First-principles data

Task: estimate the r²SCAN+D3(BJ) result for monoclinic ClF<sub>3</sub>H<sub>2</sub>Li<sub>6</sub> (Cm).
Answer: average electron effective mass 0.71 mₑ

Q: What does r²SCAN+D3(BJ)-ATM give for tetragonal MoN<sub>4</sub>Na<sub>2</sub>Si (I-4) ((001) biaxial strain, ε = +4.5%)?
A: The average electron effective mass is 1.04 mₑ.

Task: estimate the TM result for Lu2Si2O7 (C2/m).
Answer: average electron effective mass 0.47 mₑ

Q: What does mBJ give for triclinic C<sub>10</sub>H<sub>14</sub>O<sub>4</sub>Pt (P-1) (pressure: 3 GPa)?
A: The average electron effective mass is 2.77 mₑ.

Q: What does MGGAC give for monoclinic Al<sub>3</sub>GaSe<sub>6</sub> (Cm)?
A: The average electron effective mass is 0.45 mₑ.

Q: What does rVV10 give for monoclinic C<sub>2</sub>H<sub>9</sub>N<sub>4</sub>O<sub>4</sub>P (Cc) (pressure: 2 GPa) (remark: doubtful)?
A: The average electron effective mass is 3.82 mₑ.

Task: estimate the LDA result for Na2LiPSe4 (I-4).
Answer: average electron effective mass 0.73 mₑ

Q: What does PBEsol give for tetragonal ClHNa<sub>2</sub> (P4/mmm)?
A: The average electron effective mass is 0.43 mₑ.